First-principles data

B2GP-PLYP-D3(BJ)//ωB97X-D3(BJ) run on removal of one chlorine atom from an isolated C2H3Cl molecule to leave C2H3, parent molecule: chloroethylene (remark: not checked against measurements) finished: bond dissociation energy at 0 K = 3.97 eV
CCSD(T)//PBE0-D3(BJ) run on gas-phase reaction [InCl2(NH2)]2 → 2 InCl2(NH2) (remark: not checked against measurements) finished: dissociation enthalpy at 298 K = 243.2 kJ/mol
rev-vdW-DF2 run on surface dissociation step CH3NC* + * → CH2NC* + H* on Al/Rh-terminated RhAl(110) (remark: the barrier may be too low, as DFT didn't follow the whole path) finished: C-H distance in the transition state (breaking bond) = 2.21 Å, magnitude of the transition state's imaginary frequency (rigid slab) = 99 cm-1, net Bader charge on the adsorbate in the transition state = -0.39 e, zero-point correction to the forward barrier = -0.21 eV
r2SCAN-D4//PBE0-D3(BJ) run on the gas-phase reaction PH2I → PH2 + I finished: bond dissociation enthalpy at 298 K = 203.4 kJ/mol